DFT results

r²SCAN+rVV10 run on P3121 tellurium(10-10) grown on Fd-3m silicon(100) finished: shortest interatomic distance across the interface = 2.52 Å, interface dipole (ID) = -0.230 eV
r²SCAN+rVV10 run on Im-3m W(110) on F-43m AlSb(110) finished: shortest interatomic distance across the interface = 2.57 Å, interface dipole (ID) = 0.979 eV
r²SCAN+rVV10 run on Fm-3m Al(110) on I-42d ZnGeP2(101) finished: shortest interatomic distance across the interface = 2.43 Å, interface dipole (ID) = -0.327 eV
r²SCAN+rVV10 run on Fm-3m silver(100) grown on Pnnm ruthenium diarsenide (101) finished: shortest interatomic distance across the interface = 2.55 Å, interface dipole (ID) = -0.612 eV